According to LDA, Hf substituting for Ti in TiIrSi (Pnma) (12.5% Hf) has an average DOS within approximately ±0.4 eV of the Fermi level of 0.638 states/eV per atom.
At the r2SCAN level, CoIrCu4In6 (C2/m) shows an average DOS within approximately ±0.4 eV of the Fermi level of 0.340 states/eV per atom.